Computed values

| compound | symmetry | theory | 450 nm reflectance [%] | 550 nm reflectance [%] | 633 nm reflectance [%] | 650 nm reflectance [%] |
|---|---|---|---|---|---|---|
| La3Ir3Si7 | Amm2 | r2SCAN | 45 | 50 | 55 | 56 |
| LaInBi3 | P21/m | r2SCAN+rVV10 | 60 | 61 | 61 | 60 |
| tetragonal Mn<sub>2</sub>RuTa<sub>3</sub> | P4/mmm, #123 | r2SCAN | 57 | 57 | 55 | 55 |
| Y5Ga2Si2 | Cmce | r2SCAN | 43 | 46 | 49 | 48 |
| orthorhombic HgNaPd | Imma, #74 | r2SCAN | 56 | 61 | 62 | 63 |
| tetragonal CGaHfTi<sub>2</sub> | P4/mmm, #123 | r2SCAN | 56 | 51 | 45 | 44 |
| orthorhombic Ca<sub>4</sub>Ge<sub>3</sub>Pt | Pmm2, #25 | r2SCAN | 42 | 44 | 39 | 39 |
| monoclinic BiC<sub>2</sub>La<sub>2</sub> | C2/c, #15 | r2SCAN | 37 | 37 | 37 | 37 |